Calculated properties

crystal, symmetry, system, method, calculated band gap [eV]
BaFCl, P4/nmm, on the lattice of SrFCl, HSE06@PBE, 6.48